Within DFT (PBEsol), the (100) surface of CsCo3O6 (C2/m) (9.4 Å film) is found to have a workfunction of 5.23 eV.
The Al_P defect (site 2 of 2) in orthorhombic cadmium diphosphide (1 out of 16) was studied in hybrid DFT (HSE06), where its calculated widest gap in the density of states around EF equals 0.994 eV and its calculated gap between the highest occupied and lowest unoccupied levels equals 0.994 eV. When undoped CdP2 (phase not stated) is measured, the band gap is 2.02 eV.
The Mo_Ir defect in rhombohedral Ca4IrO6 (R-3c) (1 out of 4) was studied in r2SCAN+rVV10, where its net spin magnetisation per cell equals 1 μB and its maximum site-projected spin moment equals 0.313 μB.
Within HISS, a neutral Sr vacancy in LiSr2AgO4 (P4/mmm) (32-atom cell) is found to have a calculated widest gap in the density of states around EF of 1.782 eV, a calculated gap between the highest occupied and lowest unoccupied levels of 0.261 eV, a net spin magnetisation per cell of 2 μB and a maximum site-projected spin moment of 0.237 μB.